Simulation summary

SCAN run on Cd3ZnTe4 (Cm) (remark: doubtful: it includes the strain energy of another functional's geometry) finished: formation energy = -0.46 eV/atom
HSE06 run on BaFeAsO6 (P312) (remark: not the ground state) finished: volume = 13.4 Å³/atom